DFT results

ScRh$_{3}$B$_{4}$ (#176), neutral Sc vacancy, pure-element reservoirs, 32-atom supercell by PET-OMAD-S (machine-learned potential) → ΔE$_{f}$ 4.17 eV
Bi$_{3}$Te$_{2}$Se (#164), neutral Te vacancy (site 2 of 2), pure-element reservoirs, 36-atom supercell by HSE06 (remark: doubtful: it includes the strain energy of another functional's geometry) → ΔE$_{f}$ 1.77 eV
Hf4NbN4 (I4/m), neutral H interstitial, 36-atom cell, from the pure elements by r²SCAN+SOC (remark: doubtful: it includes the strain energy of another functional's geometry) → ΔE$_{f}$ -0.47 eV
CsGeO$_{6}$I (#149), neutral Li in an interstitial position, pure-element reservoirs, 27-atom supercell by SCAN+rVV10 (remark: doubtful: it includes the strain energy of another functional's geometry) → ΔE$_{f}$ -2.39 eV
Ti$_{2}$ZnAl (#123), neutral Ti-on-Zn antisite defect, pure-element reservoirs, 32-atom supercell by HSE06 (remark: doubtful: it includes the strain energy of another functional's geometry) → ΔE$_{f}$ 1.01 eV
Hf5IrGa2 (Fmmm), neutral Hf vacancy (4-fold site), 32-atom cell, from the pure elements by HSE06 (remark: doubtful: it includes the strain energy of another functional's geometry) → ΔE$_{f}$ 2.00 eV
InGa$_{5}$N$_{4}$As$_{2}$ (#8), neutral N vacancy (site 2 of 4), pure-element reservoirs, 36-atom supercell by mBEEF (remark: doubtful: it includes the strain energy of another functional's geometry) → ΔE$_{f}$ 2.20 eV
Zr$_{3}$RhNiAuZn$_{3}$ (#143), neutral Au-on-Zn antisite defect, pure-element reservoirs, 27-atom supercell by PBEsol → ΔE$_{f}$ -0.06 eV
Ba$_{2}$Mg$_{4}$Sn$_{3}$Ge (#115), neutral Sn vacancy (4-fold site), pure-element reservoirs, 30-atom supercell by MACE-MPA-0 (machine-learned potential) → ΔE$_{f}$ 0.66 eV
Mg$_{3}$ScZn$_{8}$ (#156), neutral Zn vacancy (site 1 of 4), pure-element reservoirs, 36-atom supercell by PBEsol → ΔE$_{f}$ 0.86 eV
La2Pt4GeSi3 (P-4m2), neutral N interstitial, 30-atom cell, from the pure elements by PBEsol → ΔE$_{f}$ 0.50 eV
Hf$_{2}$Zr$_{2}$C$_{3}$ (#2), neutral Zr vacancy, pure-element reservoirs, 28-atom supercell by r²SCAN → ΔE$_{f}$ 5.58 eV